With r²SCAN molecular dynamics, we obtain for one impact of a neutral 15 eV Ar atom on Si(100)-(2×1):Cl with one Cl per dimer Si atom (incident along the normal, aimed at a point 0.1 Å from the middle of the widest gap between the top atoms, on a line that passes 1.90 Å from Si 1.2 Å below the top and 0.15 Å from Si 2.5 Å below the top, slab at 0 K, depths below the host's highest atom, negative above it) (remark: one trajectory, not a mean) a projectile depth in the 1.3 fs snapshot of -4.63 Å, a projectile depth in the 8.9 fs snapshot of -3.98 Å, a projectile depth in the 16.6 fs snapshot of -3.33 Å, a projectile depth in the 24.4 fs snapshot of -2.68 Å, a projectile depth in the 32.3 fs snapshot of -2.03 Å and a projectile depth in the 40.4 fs snapshot of -1.38 Å.
Calculations on one impact of a neutral 8 eV He atom on clean W(100) surface (incident along the normal, on a line that passes 0.70 Å from W at the top and 1.64 Å from W 1.5 Å below the top, slab at 0 K, depths below the host's highest atom, negative above it) with r²SCAN molecular dynamics (remark: one trajectory, not a mean) yield a projectile depth in the 19.8 fs snapshot of -1.16 Å, a projectile depth in the 23.5 fs snapshot of -1.38 Å, a projectile depth in the 30.5 fs snapshot of -1.93 Å, a projectile depth in the 37.4 fs snapshot of -2.53 Å, a projectile depth in the 40.8 fs snapshot of -2.85 Å and a projectile depth in the 47.6 fs snapshot of -3.49 Å.